compound  case  theory  remark  result
4H-SiC (P63mc) with Zn on 2.78% of the Si sites (1.3×10²¹ cm⁻³)  periodic array of neutral dopants, site beside 4 C (hexagonal), at the undoped r2SCAN lattice, site symmetry 3m, no spin-orbit coupling  TASK on r2SCAN geometries  not checked against measurements; another form is close in energy, and other methods may prefer it; its carriers are neither clearly free nor bound  ΔE_CBM (doped minus undoped, host cores aligned) 0.135 eV; fraction of spectral weight preserved at the conduction band edge 97 %; fraction of the conduction band edge state on zinc 0.9 %; exchange splitting of the conduction band minimum (minority minus majority spin) 0.021 eV
A-La₂O₃  Y-on-La substitution adjacent to a Si-on-La substitution, charge state +1  r²SCAN  such values missed their lab check  O 1s EB(defective) − EB(pristine) in the initial-state picture for an atom 4.9 Å from the defect centre 0.00 eV; O 1s EB(defective) − EB(pristine) in the initial-state picture for an atom 5.3 Å from the defect centre -0.29 eV
a-SiO₂ terminated by OH at an areal density of 4.1 nm⁻²  band of the scissor of CH2 bonded to C and N (mixed with the antisymmetric deformation of CH3 bonded to C; the higher in wavenumber of 2 such; one mode per cell) at the reacting site before the step O-H* + (O)2Hf(NEtMe)2* → (O)3Hf(NEtMe)* + HNEtMe (earlier: Hf(NEtMe)4 binds at O-H and loses NEtMe as HNEtMe, then the grafted group loses NEtMe as HNEtMe to another O-H), cell area 1.5 nm²  r2SCAN+rVV10  not checked against measurements; one small patch, and a learned potential made the glass  IIR per cell (E ⊥ surface) 0.4 km/mol
AlN  Re-on-Al substitution, charge +2, spin 1, about C3v symmetry, nucleus: Al with 4 N at 1.85 to 1.97 Å, 3.05 Å from the atom with the most spin, mean of 3 alike  PBEsol on HSE06 geometries  the isotropic part lacks core polarization  isotropic ²⁷Al HFCC 17.7 MHz; b(²⁷Al) = (A∥ − A_iso)/2 1.51 MHz